Computed values

- gas-phase ion-pair dissociation e⁻ + CrO₂Br₂ → CrOBr₂⁺ + O⁻ + e⁻: CCSD(T)//ωB97X-D3(BJ) (remark: not checked against measurements; some of this molecule's thresholds have a large triples correction) 0 K thermochemical threshold energy 13.26 eV
- amorphous In-Ga-Zn oxide (In:Ga:Zn = 1:3:2), O atom (bonded to 3 Ga at 1.87 to 2.04 Å), defect-free, quenched sample 2: r²SCAN with semicore states (remark: such values missed their lab check; a learned potential made the glass) ¹⁷O NMR quadrupolar coupling parameter C_Q 4.53 MHz
- single Cu atom adsorbed on W(100): transition-state theory on r²SCAN+rVV10 (remark: this method missed its lab check on barriers; the slab's magnetism may be an artefact) adatom hop rate per path along the second-easiest diffusion direction at 25 °C 0.058 s⁻¹, adatom hop rate per path along the second-easiest diffusion direction at 100 °C 34 s⁻¹, adatom hop rate per path along the second-easiest diffusion direction at 250 °C 48000 s⁻¹, adatom hop rate per path along the second-easiest diffusion direction at 400 °C 2.7e+06 s⁻¹
- amorphous HfO2 with 6.7 OH per nm², surface Hf atom (bonded to 6 O, and to O of the adsorbate; 2.3 Å below the adsorbate-free surface's top heavy atom; one of 2 alike) beside intact adsorbed butanal, coverage 0.84 per nm²: r²SCAN+rVV10 (remark: one small patch, and a learned potential made the glass; a bond of the surface opens) smallest bonded Hf–O distance 2.01 angstrom, longest Hf–O bond 2.34 angstrom, Hf–O(ads) bond length 2.30 angstrom
- H-precovered GaN(0001), reaction H* + H* → H2(g) (recombinative desorption) at two neighbouring top atoms (B-H and Ga-H), H on three top atoms in four, 1.05 nm² cell: r²SCAN+rVV10 zero-point energy correction to the activation energy -0.12 eV, ΔE_ZPE of the reaction, with the products at infinite separation -0.20 eV
- formation of one gas-phase Sn₂Cl₄ molecule from 2 formula units of solid SnCl₂, chain structure, space group Pnma, 4 formula units per primitive cell: rev-vdW-DF2 (remark: this method missed its lab check on differences between like compounds) ΔZPE of sublimation -0.8 kJ/mol
- NH₃-induced rupture of the Zn–O bond of Zn(OH)(H₂O)₂–OZn(OH)(H₂O)₂ in aqueous medium (cluster representing an oxide of In, Ga, Zn or Sn, like IGZO or ITO), 3 further explicit waters, etchant at 1 mol/L, a path on which the metal first binds the new group: ωB97M-V/SMD//B3LYP-D4 (remark: this method missed its lab check; the change with temperature is unreliable; the metal has fewer neighbors than in many solids, so may react far more easily than its film; the metal may hold too few waters; ωB97M-V's barriers on metals are below measured ones; forms with a further bridge, which can be much lower, were left out) free energy of activation ΔG_act (80 °C, max. rise from reactants or any prior minimum) 36.0 kJ/mol, log10 of the reaction rate per bond in 1/s from the Eyring equation at 80 °C with 1 M etchant 7.5
- a free-standing (111) film of 5 cation layers cut from polar orthorhombic (Pca21) ZrO2, polar axis c, with 3 NH3 taken up on each face per 46 Å² cell: r²SCAN+rVV10 (remark: the same calculation in HSE06 missed its lab check; sensitive to the arrangement of H; the k-mesh can miss a band edge) ionization energy from the bulk VBM at the positive polar surface 3.97 eV, E_vac − E_VBM(bulk) at the negative polar surface 5.28 eV
- amorphous Al2O3 with 7.2 OH per nm², reaction O-H* + Ru(EtCp)2 → O-Ru(EtCp)* + EtCpH (Ru(EtCp)2 = bis(ethylcyclopentadienyl)ruthenium), 1.11 nm² cell: rev-vdW-DF2//r²SCAN+rVV10 (remark: r2SCAN+rVV10 missed its lab check on barriers; one patch of a glass that a learned potential made; the slab has a lower form) TS energy relative to separated reactants 0.94 eV
- polar orthorhombic (Pca21) Hf0.5Zr0.5O2 with Ca on 3.12% of the cation sites and compensating vacancies on 1.56% of the O sites, clamped to the polar phase's (001) plane at -1% biaxial strain, in its own lowest orientation, one quasi-random Zr16Hf15CaO63 cell: HSE06 on r²SCAN+rVV10 geometries (remark: not checked against measurements) ΔE relative to the polar Pca2_1 film 0.0 meV per formula unit
- bare Mo(110) surface, reaction MeSO3H → O3SMe* + H* (by O-H scission; MeSO3H = methanesulfonic acid), 1.12 nm² cell, gas at 10 Pa: transition-state theory on r²SCAN+rVV10 (remark: this method missed its lab check on sticking probabilities; a lower, reacted state exists; an upper limit; no saddle was found) log10 of the net rate per site in s⁻¹ at 150 °C, for this reaction in the absence of competing ones 4.4, log10 of the net rate per site in s⁻¹ at 250 °C, for this reaction in the absence of competing ones 4.4, log10 of the net rate per site in s⁻¹ at 350 °C, for this reaction in the absence of competing ones 4.3, log10 of the net rate per site in s⁻¹ at 450 °C, for this reaction in the absence of competing ones 4.3
- L12 Al3Sc [Pm-3m], In on Sc's site: r²SCAN (remark: not checked against measurements) isotropic elastic dipole (positive for lattice expansion) 5.1 eV
- wurtzite gallium nitride, Ruᵢ center, charge +2, atom: Ru with 6 N at 2.21 to 2.25 Å and 6 Ga at 2.30 to 2.73 Å, part of the defect: HSE06 ΔSCF on r²SCAN geometries (remark: such values missed their lab check, which had only other elements) Ru 3d binding energy minus that of ruthenium substituting for gallium in charge state +1 -0.84 eV
- Au (gold) [Fm-3m, cubic], freestanding 4.05 nm (111) film, 17 atomic layers: PBEsol on rescaled r²SCAN geometries N(EF) 0.289 states/(eV atom)
- RuAl (ruthenium aluminide) [Pm-3m, cubic], (111) facet, 15.5 Å slab, relaxed in the 1×1 cell, cut between atomic planes 0.86 Å apart, with Ru outermost on one side and Al on the other, on the side cut with Ru outermost, for the outermost Ru atom: r²SCAN (remark: r2SCAN probably overstates the clean faces' magnetism) z − z_bulk (z along the outward surface normal) -0.18 angstrom, magnitude of the lateral shift from the unrelaxed bulk position 0.00 angstrom, partial charge from Bader analysis -1.13 e, minimum Ru-Al distance 2.486 angstrom, magnetic moment on the atom 1.34 μB
- bare germanium (001) wafer surface, 2×1 reconstructed, reaction PH3(g) → PH2* + H* (dissociative adsorption; PH2 goes to the Ga atom and H to the Ge atom) at the two atoms of one dimer (bare Ge and bare Ga), 2.56 nm² cell: transition-state theory on HSE06-D3(BJ)//r²SCAN+rVV10 (remark: r2SCAN+rVV10 missed its lab check on barriers; the adsorbed state is at another site) base-10 logarithm of the rate constant (s⁻¹) at 300 °C, with the adsorbed state as the initial state 1.6, base-10 logarithm of the rate constant (s⁻¹) at 400 °C, with the adsorbed state as the initial state 3.2, base-10 logarithm of the rate constant (s⁻¹) at 500 °C, with the adsorbed state as the initial state 4.4
- TaN [P-6m2], free-standing 0.46 nm diameter [10-10] nanowire, 8 atoms per repeat, as Ta4N4: PBEsol + non-self-consistent spin-orbit coupling on rescaled r²SCAN geometries (remark: partly reconstructed from the ideal cut) smeared DOS at EF (Fermi level inside the gap) 0.000 states/(eV atom)
- the gas-phase reaction SbH2(NEtMe) → SbH3 + MeN=CHMe: transition-state theory on PBE0-D3(BJ) (remark: not checked against measurements) log10(k∞/s⁻¹) at 200 °C -14.6, log10(k∞/s⁻¹) at 300 °C -9.7, log10(k∞/s⁻¹) at 400 °C -6.2
- diamond cubic silicon [Fd-3m, cubic], B_Si–Feᵢ center, charge +1, spin 2, about Cs symmetry, nucleus: B with 4 Si at 2.10 to 2.17 Å and 1 Fe at 2.17 Å, part of the defect, 2.17 Å from the atom with the most spin: r²SCAN on HSE06 geometries (remark: in a test radical the isotropic part was over 25% off the all-electron value) isotropic component of the boron-11 hyperfine interaction -1.68 MHz, ¹¹B anisotropic hyperfine constant b (A∥ = a + 2b) 0.44 MHz
- the a fault with a vector of about [0.62 -0.62 0.62], which began as the antiphase boundary on (1 2 1) with displacement vector 1/2[1 -1 1] in CsCl-type OsAl: RPBE (remark: not checked against measurements; it slid to another displacement vector as it relaxed) antiphase domain boundary energy 0.479 J/m²
- reaction Co(Me-amd)* + H* → Co* + HMe-amd* on Al/Co-terminated CoAl(110), HMe-amd: N,N'-dimethylacetamidine, Me-amd: N,N'-dimethylacetamidinate: optB88-vdW//rev-vdW-DF2 (remark: this method puts whole depositions too far uphill; the program warned about an electronic state) reaction energy for separately adsorbed reactants and products 0.39 eV
- Si⁺ + F⁻ ion-pair channel in gas-phase electron–SiF collisions: PBE0-D3(BJ)//ωB97X-D3(BJ) (remark: not checked against measurements) 0 K thermochemical threshold energy 10.92 eV
- BPSG dielectric containing three boron and two phosphorus atoms per 14 silicon atoms (represented by Si₂₈B₆P₄O₇₅), one Kr atom, at one cell's bottleneck, in a ring of 7 Si, 1 B, 3 P and 11 O atoms, centred 2.3 Å from the nearest atom of the undisturbed glass, closest contact Kr to O 2.76 Å: r²SCAN on r²SCAN+rVV10 geometries (remark: not checked against measurements; the glass is a bond-switching model) permeation energy barrier ΔE_perm (top of the easiest pathway through the glass, with the free gas as zero) 1.33 eV, Ea for diffusion (highest transition state on the easiest route through the glass vs. the most stable site) 1.31 eV
- bulk GaAs (F-43m) in which Mg substitutes for 6.25% of the Ga (N_Mg = 1.4×10²¹ cm⁻³), periodic array of neutral dopants, at the undoped r2SCAN lattice, no spin-orbit coupling: LAK on r²SCAN geometries (remark: not checked against measurements) position of the L conduction-band minimum relative to Ec before doping 0.276 eV, doping-induced change in the conduction valley offset EL − Ec -0.029 eV